DFT results

isolated slab of 6 cation layers cleaved from bulk rutile TiO2 (P42/mnm) along the (110) plane, 2×1 cell, bare, 1 Al_Ti + 1 H_i per 38 Å² cell, dopants in the outermost cation layer; PBEsol on r2SCAN+rVV10 geometries (remark: the same calculation in r2SCAN+rVV10 missed its lab check); segregation energy from the film's middle (negative if favorable) -0.103 eV per Al
free-standing (010) slab of polar orthorhombic (Pca21) HfO2 with 6 cation layers, polar axis c, 2×1 cell, bare, doped with 2 Al for Hf and 1 O vacancy per 53 Å² cell, dopants in the outermost cation layer at the face with the higher vacuum level before doping; LDA on r2SCAN+rVV10 geometries (remark: the same calculation in r2SCAN+rVV10 missed its lab check; the doped film is only metastable with the dopants in the middle); segregation energy from the film's middle (negative if favorable) -0.480 eV per Al
vacuum-separated ZrO2 (-111) slab containing 6 cation layers and constructed from the monoclinic structure (space group P21/c), 2 H2O per face per 44 Å² cell, 2 Al_Zr and 1 O vacancy, second-layer cation dopants; one-shot HSE06 on r2SCAN+rVV10 orbitals and geometries (remark: the same calculation in r2SCAN+rVV10 missed its lab check); segregation energy from the film's middle (negative if favorable) -0.349 eV per Al